{"formula": "As2Se3", "sg": "C2/m", "case": "Mg on As's site, on the 4i site with 6 Se neighbours at a mean 2.68 Å", "xc": "r2SCAN+rVV10", "distance from the Mg atom to its nearest neighbour, Se (charge -1) [Å]": 2.66, "displacement of the Mg atom from the lattice site (charge -1) [Å]": 0.10}